Computed values

[DFT (PBEsol)] HfO8Sn3 (Pmmm): calculated density = 7.477 g/cm^3, mean nearest-neighbor separation = 2.072 Å, lattice parameter a = 3.205 Å, b-axis lattice constant = 6.763 Å, c = 6.791 Å, average Hf-site bond length (6 nearest neighbors) = 2.071 Å
[revPBE] B4V3 (Immm), (010) plane strained biaxially by +2%: density of states N(E) averaged over approximately E_F ± 0.2 eV = 0.421 states/eV per atom
[rSCAN] Au2Mn (I4/mmm), (001) plane strained biaxially by +1.6%: calculated band gap = 0.00 eV
[DFT (PBEsol)] N2TiW (P-6m2): density of states N(E) averaged over approximately E_F ± 0.2 eV = 0.217 states/eV per atom, average Fermi velocity = 2.427 10⁵ m/s